Simulation summary

* WPtNi2 (I-4m2): LDA (remark: doubtful: it includes the strain energy of another functional's geometry) formation energy from the elements -0.2 eV atom⁻¹
* Sn2TiO4 (P42/mbc): r2SCAN formation energy from the elements -2.2 eV atom⁻¹
* CdMg2Zn2O5 (C2): PBEsol formation energy from the elements -1.9 eV atom⁻¹
* BiSbS3 (C2/m): rev-vdW-DF2 formation energy from the elements -0.4 eV atom⁻¹